In the lab, Ag3Sb (phase not stated) shows a band gap of 0 eV (metallic, no gap).
Task: estimate the optB86b-vdW result for Ag3Sb (silver antimonide) (P-3m1).
Answer: calculated band gap Eg 0.00 eV

Q: What does PET-OMAD-S (machine-learned potential) give for GaCuS2 (gallium copper sulfide) (P3m1)?
A: The lowest Γ-point phonon frequency excluding acoustic modes (imaginary reported as negative) is 50.29 cm⁻¹.